Simulation summary

At the PBEsol on HSE06 geometries level, Na_Ga in wurtzite GaN (P6_3mc, #186) (charge +1, spin 3/2, about C3v symmetry, nucleus: Ga with 4 N at 1.94 to 2.01 Å, 4.95 Å from the atom with the most spin) (remark: the isotropic part lacks core polarization) shows a ⁶⁹Ga isotropic hyperfine coupling of -4.34 MHz and an anisotropic part (A∥ − a_iso)/2 of the ⁶⁹Ga hyperfine interaction of -0.13 MHz.